Calculated properties

1. ScNbO₄ (Pmn2₁), uniaxially strained by -3% along [001], zero transverse strain: GGA-PBEsol average nearest-neighbor distance ⟨dNN⟩ 1.953 angstrom, shortest O–neighbor distance in the first coordination shell 1.838 angstrom, longest O–neighbour distance in the first coordination sphere 2.124 angstrom
2. SrZrO₂Te (P4/mmm): GGA-PBEsol calculated E_gap 1.47 eV
3. ordered Sb₂Se₁.₅Te₁.₅ (Pm), -2% [100] uniaxial strain: DFT-LDA strain energy 1.185 meV per atom, uniaxial stress (tension positive) -0.641 GPa
4. Ti2W5 (Fmmm), -1% uniaxial strain along [100]: PET-OMAD-S (machine-learned potential) strain energy 1.035 meV per atom, uniaxial stress (tension positive) -2.126 GPa
5. CsCl-type NiMn, pressurized to 8 GPa: revPBE net magnetic moment μ 2.14 μ_B/atom
6. Mn₃PtZn₄ (Cmmm): WC net magnetic moment μ 1.17 μ_B/atom
7. In₄Te₂SeS (P3m1): PBE+D3(BJ) minimum optical phonon frequency ω_min at the Γ point (imaginary modes negative) 17.71 cm-1
8. Zn2Al2O5 (P63/mmc), -2% biaxial strain in the (10-10) plane: DFT-LDA calculated minimum direct energy gap 2.364 eV
9. InGaAlP₃ (P3m1), shear strain of +4.5% between the [0001] and [112̄0] directions: HSE06@PBE calculated minimum direct energy gap 1.704 eV
10. Al₃RhN (Pm3̄m): PET-OMat-S (machine-learned potential) shear modulus (VRH average) 46.21 GPa, Young's modulus E in the Hill approximation 127.6 GPa, elastic stiffness constant C11 214.7 GPa, elastic stiffness constant C12 158.7 GPa, elastic stiffness constant C44 64.65 GPa, Poisson's ratio from the Hill-averaged bulk and shear moduli 0.380
11. ordered Ge₀.₂Si₀.₈C (R3m): PET-OMat-S (machine-learned potential) average volume per atom 10.8 Å^3/atom
12. GaIn₆P₇ (R3m), (0001) in-plane biaxial strain of -1.6%: GGA-PBEsol unit cell dimension a 4.049 angstrom, c lattice constant 71.27 angstrom, density 4.803 g/cm^3, average nearest-neighbor distance ⟨dNN⟩ 2.483 angstrom, shortest In–neighbor distance in the first coordination shell 2.508 angstrom, longest In–neighbour distance in the first coordination sphere 2.548 angstrom